First-principles data

InGaZnO4 (amorphous), Zn atom (bonded to 4 O; 2.48 Å from the defect) at interstitial H (charge +1; as a hydroxyl; nearest metals Zn at 2.4 Å, Zn at 2.5 Å, Zn at 2.5 Å, In at 2.7 Å and Ga at 2.9 Å)
functional: LAK on r²SCAN geometries
remark: such values missed their lab check; a learned potential made the glass
⁶⁷Zn quadrupolar coupling constant C_Q: -25.8 MHz